Calculations on InGa3N2As2 (#156) with r2SCAN yield a computed highest occupied to lowest unoccupied eigenvalue gap of 0.000 eV.

Calculations on Al substituting for Zn in YRuZn2 (I4/mmm) (1 in 16) with r2SCAN yield a lattice constant a of 4.056 Å, a unit-cell edge length c of 8.181 Å, a mean distance between the dopant and its 12 nearest neighbours of 2.860 Å and a relative change in volume per atom of 0.443 %.

With r2SCAN, we obtain for Ca4YSe5 (#139) a ΔEf of -2.3 eV atom⁻¹.

Calculations on the MgCd2S3 (0 0 1) surface (#71) (thickness t = 11.3 Å) with rev-vdW-DF2 yield a computed energy gap of 0.5 eV.

With HSE06, we obtain for sulfur on the nitrogen site (3-fold site) in a sheet of W2N3 (ditungsten trinitride) (sublattice concentration 1/21) (remark: doubtful: the cell isn't fully relaxed) a work function of 7.4 eV.

Calculations on the (100) surface of Ta8Pd (I4/mmm) (14.4 Å film) with PBEsol yield a density of states N(E) averaged over approximately EF ± 0.2 eV of 0.975 states/eV per atom.

With optPBE-vdW, we obtain for silicon on the nickel site in L12 Ni3In (sublattice concentration 1/24) a density of states N(E) averaged over approximately EF ± 0.4 eV of 1.045 states/eV per atom and a largest on-site spin moment of 0.002 μB.

Calculations on the TiTa5 (0 0 1) surface (#11) (thickness t = 16.0 Å) with PBEsol yield a work function of 4.0 eV.